Calculated properties

Formula & Space group & Case & Functional & Remark & Result \\
\hline
monoclinic hafnium oxide & P21/c, monoclinic & substitutional Ru impurity at the Hf site (Ru_Hf), spin-polarized, total moment 1 μB at charge state -1 and 0 μB at charge state -2 & r²SCAN & the host also self-traps holes; such values missed their lab check & full width at half maximum of the emission band at 0 K for hole capture at charge -2 0.49 eV \\
beta-silicon nitride & - & substitutional Ag impurity at the Si site (Ag_Si), spin-polarized, total moment 4 μB at charge state +1 and 3 μB at charge state 0 & HISS & the spin is unsure; such values missed their lab check & PL band width W(0 K) for electron capture by the +1 state 0.49 eV \\
4H-silicon carbide & P63mc, hexagonal & vacancy–O complex (Vac_Si–O_C), at the h site of C and the k site of Si, spin moment 2 μB in charge state 0 and 1 μB in charge state -1 & DD-r²SCAN & such values missed their lab check & PL band width W(0 K) for electron capture by the 0 state 0.37 eV; full width at half maximum of the emission band at 0 K for hole capture at charge -1 0.38 eV \\
diamond cubic silicon & - & Au on a lattice site (Au_Si), spin-polarized, total moment 2 μB at charge state +1 and 1 μB at charge state 0 & DD-r²SCAN & the spin is unsure; such values missed their lab check & full width at half maximum of the emission band at 0 K for hole capture at charge 0 0.10 eV \\
monoclinic zirconia & P21/c, monoclinic & H interstitial (H_i), N↑ − N↓ equivalent to 1 μB at q = 0 and 0 μB at q = -1, higher-lying local minimum at q = 0 & HSE & one charge is never the lowest (negative U); the host also self-traps holes; such values missed their lab check & full width at half maximum of the emission band at 0 K for hole capture at charge -1 0.58 eV \\
wurtzite gallium nitride & - & substitutional Ge impurity at the N site (Ge_N), N↑ − N↓ equivalent to 0 μB at q = +5 and 1 μB at q = +4, higher-lying local minimum at q = +5 & DD-r²SCAN & it has rearranged away from the named sites; the same atoms are lower as another defect; one charge is never the lowest (negative U); an unsure charge correction; such values missed their lab check & PL band width W(0 K) for electron capture by the +5 state 0.40 eV \\